Calculated properties

r2SCAN+rVV10 predicts that the band of the bend of OH bonded to Si (the highest in wavenumber of 3 such; one mode per cell) at the reacting site before the step O-H* + (O)2Hf(C5H5)(NMe2)* → (O)3Hf(C5H5)* + HNMe2 (earlier: HfCp(NMe2)3 binds at O-H and loses NMe2 as HNMe2, then the grafted group loses NMe2 as HNMe2 to another O-H) on amorphous SiO₂ with a surface OH density of 4.1 nm⁻² (1.5 nm² cell) (remark: one small patch, and a learned potential made the glass) has a share of the assigned vibration in the band of 80 %.